crystal; system; theory; remark; d33,eff of a clamped film along the film normal [pm/V]
wurtzite GaN with Mg on 16.7% of the cation sites and Zr on 16.7% of the cation sites; (0001) film at -2% biaxial strain, one quasi-random Ga32Mg8Zr8N48 cell, single domain; r²SCAN+rVV10; this method missed its lab check; 4.35
La-doped wurtzite AlN with La on 8.33% of cation sites; (0001) thin film under -3% biaxial strain, one quasirandom Al44La4N48 supercell, monodomain state; PBEsol; the same calculation in r2SCAN+rVV10 missed its lab check; 2.96
vacancy-compensated Mg-doped Pca2₁ ZrO2, Mg on 3.12% of cation sites and vacancies on 1.56% of O sites; (001) film with εxx = εyy = -3% in the film plane, one quasirandom Zr31MgO63 supercell, monodomain, index 1 for the long axis, index 3 for the polarization direction relative to fluorite; LDA; "not checked against measurements; functionals disagree widely"; -1.18
polar orthorhombic (Pca21) Hf0.5Zr0.5O2 with Y on 12.5% of the cation sites and compensating vacancies on 3.12% of the O sites; (001) film at 0% biaxial strain, one quasi-random Hf14Zr14Y4O62 cell, single domain, axis 1 the long one and 3 along the polarization as counted from fluorite; r²SCAN+rVV10; not checked against measurements; -1.84
vacancy-compensated Ca-doped Pca2₁ HfO2, Ca on 3.12% of cation sites and vacancies on 1.56% of O sites; (001) film with εxx = εyy = -1% in the film plane, one quasirandom Hf31CaO63 supercell, monodomain, index 1 for the long axis, index 3 for the polarization direction relative to fluorite; PBEsol; not checked against measurements; -2.39
w-Al0.75Sc0.25N with 6.25% O on the anion sublattice and 2.08% compensating vacancies on the cation sublattice; (0001) thin film under +2% biaxial strain, one quasirandom Al35Sc12N45O3 supercell, monodomain state; r2SCAN; the same calculation in r2SCAN+rVV10 missed its lab check; 12.06
B-doped wurtzite Al0.67Sc0.33N with B on 8.33% of cation sites; (0001) thin film under -1% biaxial strain, one quasirandom Al28Sc16B4N48 supercell, monodomain state; r²SCAN+rVV10; this method missed its lab check; 8.40
vacancy-compensated Al-doped Pca2₁ HfO2, Al on 12.5% of cation sites and vacancies on 3.12% of O sites; (001) film with εxx = εyy = 0% in the film plane, one quasirandom Hf28Al4O62 supercell, monodomain, index 1 for the long axis, index 3 for the polarization direction relative to fluorite; r2SCAN; "not checked against measurements; a more distorted form of the stress-free polar phase is lower"; -7.25